Simulation summary

When a Hf atom (bonded to 4 Cl, and to Al of the surface) of intact adsorbed HfCl4 on clean (110) surface of RuAl (adsorbed at a surface density of 1.00 × 10¹⁴ per cm²) is calculated with r²SCAN ΔSCF on r²SCAN+rVV10 geometries (remark: its lab check passed, but had no case like this; its calibration, in a metal, may not carry over; at best metastable, as a reacted form is lower; less sure for a transition metal in a compound), the Fermi-referenced Hf 4f7/2 XPS binding energy calibrated to a single measured peak is 15.60 eV.
When a Hf atom (bonded to 4 I, and to 4 Ir of the surface) of intact adsorbed HfI4 on clean (111) surface of iridium (adsorbed at a surface density of 0.98 × 10¹⁴ per cm²) is calculated with PBEsol ΔSCF on r²SCAN+rVV10 geometries (remark: its lab check passed, but had no case like this; partly dissociated, with a bond stretched by over 18%; its calibration, in a metal, may not carry over; at best metastable, as a reacted form is lower; less sure for a transition metal in a compound), the Fermi-referenced Hf 4f7/2 XPS binding energy calibrated to a single measured peak is 15.31 eV.